First-principles data

| formula | space group | system | functional | remark | top optical phonon [cm-1] |
|---|---|---|---|---|---|
| Al<sub>2</sub>Nb | #191 | - | PBEsol | without LO-TO splitting | 390 |
| ZnCoBa<sub>2</sub>O<sub>2</sub>Se<sub>2</sub> | #156 | - | PBEsol | not the ground state; without LO-TO splitting | 616 |
| PbGe2Te3 | Cm | - | PBEsol | without LO-TO splitting | 139 |
| Au<sub>3</sub>Co | #123 | - | MACE-MPA-0 (machine-learned potential) | not the ground state; without LO-TO splitting | 182 |
| MgMnCo2 | P4/mmm | -2.25% biaxial strain in the (001) plane | PBEsol | without LO-TO splitting | 307 |
| Bi<sub>4</sub>O<sub>2</sub>S<sub>2</sub>TeSe | #8 | - | HSE06+D3(BJ) | without LO-TO splitting | 542 |
| Nb<sub>4</sub>CN<sub>3</sub> | #25 | - | PBEsol | without LO-TO splitting | 637 |
| Ni<sub>5</sub>Cr | #216 | - | SevenNet-0 (machine-learned potential) | not the ground state; without LO-TO splitting | 478 |
| BiAg<sub>3</sub>Se<sub>4</sub> | #215 | - | HSE06 | without LO-TO splitting | 181 |
| MoHfGe<sub>2</sub> | #166 | - | PBEsol | without LO-TO splitting | 258 |
| Ga<sub>3</sub>In<sub>3</sub>P<sub>4</sub>Sb<sub>2</sub> | #156 | - | PET-MAD-S 1.6 (machine-learned potential) | without LO-TO splitting | 359 |
| Al2CTe | I-42d | - | PBEsol | without LO-TO splitting | 722 |